Compound, Symmetry, System, Theory, Remark, Result
amorphous In-Ga-Zn oxide (In:Ga:Zn = 2:1:2), -, "O atom (bonded to 2 In, 1 Ga and 1 Zn; 2.30 Å from the defect) at an O vacancy (charge +2; the missing O was bonded to 2 In, 1 Ga and 1 Zn; nearest metals Zn at 1.9 Å, Ga at 2.0 Å, In at 2.4 Å, In at 2.6 Å and Ga at 3.3 Å)", LAK on r²SCAN geometries, such values missed their lab check; a learned potential made the glass, oxygen-17 quadrupolar coupling C_Q -2.39 MHz
"HfCl4/hydroxylated m-ZrO2(001), bridging OH density 7.5 nm⁻²", -, "non-dissociative adsorption, θ = 0.93 nm⁻²", RPBE-D3//r²SCAN+rVV10, not checked against measurements, "electronic adsorption energy ΔE_ads, exothermic negative -1.97 eV"
InN (indium nitride), P63mc, "IDB* inversion domain boundary on (10-10), 2×10²⁰ h⁺/cm³ in the valence band", HSE06 on r²SCAN geometries, not checked against measurements; the cell has little or no gap, fault energy per unit area 194 mJ/m²
gaseous GeEtCl2, -, name: dichloro(ethyl)germanium, ωB97M-V//ωB97X-D3(BJ), -, "E(cation, optimized) − E(cation, neutral geometry) -1.07 eV; energy change of the anion on relaxation from the neutral geometry -0.85 eV"
amorphous SiO2 with 4.1 OH/nm², -, "band of the symmetric C-H stretch of CH3 bonded to O (2 modes per cell) at the reacting site after the step O-H* + SiPh(OMe)3 → O-SiPh(OMe)2* + MeOH, lateral cell size 1.5 nm²", PBEsol, "not checked against measurements; one small patch, and a learned potential made the glass; the product may have lower forms", infrared band strength per cell for out-of-plane polarisation 25 km/mol
NiCp adsorbed on Ni/Si-terminated NiSi(010) (axes b < a < c), -, -, optB88-vdW//rev-vdW-DF2, the same calculation in rev-vdW-DF2 missed its lab check, "formation energy with Ni(s), CH4(g) and H2(g) as reference states 4.13 eV"
amorphous 1:1:4 indium-gallium-zinc oxide, -, "O atom (neighbours Ga at 1.83 Å (which has 3 O), Zn at 1.90 Å (4 O), Zn at 2.02 Å (5 O); 2.44 Å from the defect) at an O vacancy holding one H (charge -1; as H on metal; the missing O was bonded to 2 Ga and 1 Zn; nearest metals Ga at 1.8 Å, Zn at 1.9 Å, Ga at 2.7 Å, Ga at 3.1 Å and Ga at 3.4 Å)", LAK ΔSCF on r²SCAN geometries, "not checked against measurements; a learned potential made the glass; it may ionize in a larger cell; metals trap two of the electrons, and in HSE06 such forms are almost never as stable as charge +1; without the cell's charged background, about 0.2 eV higher per unit of positive charge", O 1s binding energy relative to the average for oxygen in the defect-free film -1.01 eV
a-InZnO (In:Zn = 1:3), -, "O atom (neighbours Zn at 1.96 Å (which has 4 O), Zn at 2.01 Å (4 O), Zn at 2.12 Å (5 O), In at 2.21 Å (6 O); H at 2.19 Å; 2.19 Å from the defect) at interstitial H (charge 0; as H on metal; nearest metals Zn at 1.9 Å, Zn at 2.2 Å, Zn at 2.7 Å, Zn at 2.7 Å and Zn at 2.9 Å)", LAK on r²SCAN geometries, a learned potential made the glass; this form is never the stable one in HSE06, ¹⁷O isotropic hfcc -67.0 MHz; smallest-magnitude ¹⁷O A-tensor principal component -41.0 MHz; principal value of A(¹⁷O) with the second-largest magnitude -41.0 MHz; principal value of A(¹⁷O) with the largest magnitude -119 MHz
gas-phase reaction Ru(EtCp)(dmpd) + Si(NH2)4 → Ru(NHSi(NH2)3)(dmpd) + EtCpH, -, "second reactant: a molecular model of an amino group; surface modeled: silicon nitride; EtCpH: 1-ethylcyclopentadiene, dmpd: 2,4-dimethylpentadienyl", transition-state theory with Eckart tunneling on PBE0-D3(BJ)//ωB97X-D3(BJ), "not checked against measurements; another of the model's groups binds in the highest saddle, which may lie too low", log10 of the bimolecular rate constant in cm³/(molecule·s) at 100 °C (high-pressure limit) -36.7; log10 of the bimolecular rate constant in cm³/(molecule·s) at 200 °C (high-pressure limit) -32.4; log10 of the bimolecular rate constant in cm³/(molecule·s) at 300 °C (high-pressure limit) -29.6; log10 of the bimolecular rate constant in cm³/(molecule·s) at 400 °C (high-pressure limit) -27.6
amorphous 1:2:1 indium-gallium-zinc oxide, -, "Ga atom (bonded to 4 O; 3.53 Å from the defect) at an O vacancy (charge +2; the missing O was bonded to 2 Ga and 1 Zn; nearest metals Zn at 2.2 Å, Ga at 2.3 Å, Ga at 2.6 Å, Zn at 3.3 Å and Zn at 3.5 Å)", r2SCAN, "not checked against measurements; a learned potential made the glass; without the cell's charged background, about 0.2 eV higher per unit of positive charge; with the core hole its sign may differ", Ga 1s BE shift (initial state only) vs. mean Ga BE of the defect-free film -0.22 eV; initial-state chemical shift of the Ga 1s XPS binding energy from the same atom's defect-free value 0.08 eV
monoclinic HfO2, P21/c, "N on O's site next to Si on Hf's site, in its lowest form at each charge", DD-r²SCAN, the supercell may bias an open shell's anisotropy; not checked against measurements, "min eig(Pij), elastic dipole tensor, q = +2, EF − E_VBM = 0 (positive for expansion) -10.3 eV; P2 (principal elastic dipole components ordered P1 ≤ P2 ≤ P3, positive = expansive), q = +2, EF = E_VBM 1.4 eV; most positive principal value of the elastic dipole tensor for charge state +2, Fermi level pinned at the VBM (positive for an expansive defect) 15.4 eV"
an isolated pair of neutral He and Pb atoms, -, "lowest electronic state found, classical scattering by the repulsive part of the potential, by centre-of-mass energy", scalar-relativistic LDA, not checked against measurements, momentum-transfer cross section at 100 eV 1.95 Å²; momentum-transfer cross section at 300 eV 1.00 Å²; momentum-transfer cross section at 1000 eV 0.428 Å²; momentum-transfer cross section at 3000 eV 0.170 Å²
cubic diamond (carbon), -, "argon in an interstitial position, each chemical potential set to the energy per atom of the pure element", r²SCAN with HSE06 band edges, a lower state may be missing; not checked against measurements, midgap formation energy 27.71 eV; preferred defect charge q with the electron chemical potential at mid-gap 0.00 e
S on Se's site in free-standing monolayer GaSe, -, -, r²SCAN+rVV10, -, favored charge state with the Fermi energy at the gap centre 0.00 e
low-density amorphous InGaZnO4 (4.75 g/cm³), -, "O atom (bonded to 1 In and 2 Ga; to 2 In and 1 Ga without the defect; 3.74 Å from the defect) at interstitial H (charge +1; as a hydroxyl; nearest metals Ga at 2.2 Å, Zn at 2.3 Å, Zn at 2.4 Å, In at 3.1 Å and Ga at 3.1 Å)", LAK on r²SCAN geometries, such values missed their lab check; a learned potential made the glass; includes a lasting rearrangement of the glass, oxygen-17 quadrupolar coupling C_Q 5.07 MHz
amorphous Al2O3 with 7.2 OH/nm², -, "full inhibitor layer of isopropanol (bound by iPrOH + OH* → C3H7O* + H2O), surface cell area 1.11 nm², 3.6 molecules nm⁻²", r²SCAN+rVV10, one patch of a glass that a learned potential made; the slab has a lower form, "mean O-Al bond length to the surface 1.80 Å; mean Bader charge of the largest adsorbed fragment of a molecule -0.85 e; change in cell dipole moment relative to the uninhibited surface, positive with the positive end outward 0.07 e Å"